Calculated properties

| Formula | Functional | Remark | Segregation energy from its most stable site in bulk Mo (negative if bound) [eV] |
|---|---|---|---|
| diffusion of Zr along the Σ3 (112) symmetric tilt grain boundary with a [1-10] tilt axis in bcc Mo | RPBE | the same calculation in r2SCAN missed its lab check | -0.04 |